r2SCAN predicts that BaZn3S4 [I-4m2] has a theoretical minimum direct band gap of 1.97 eV.
HSE06 gives NaN3 [I4/mcm] a theoretical minimum direct band gap of 4.96 eV.
r2SCAN+rVV10 gives NaBO2 [P21] a theoretical minimum direct band gap of 5.80 eV.
HSE06 predicts that CaAgCl3 [R3c] has a theoretical minimum direct band gap of 4.28 eV.
HSE06 predicts that Cs2LiIrI6 [Fm-3m] has a theoretical minimum direct band gap of 1.79 eV and a bandgap calculated with spin–orbit coupling (SOC) of 1.63 eV.
HSE06 gives Na2MgSiS4 [Pc] a theoretical minimum direct band gap of 4.73 eV.
HSE06 gives Na3Au3As2 [R-3m] a theoretical minimum direct band gap of 0.42 eV.
HSE06 gives KCaH3 [Pnma] a theoretical minimum direct band gap of 4.53 eV.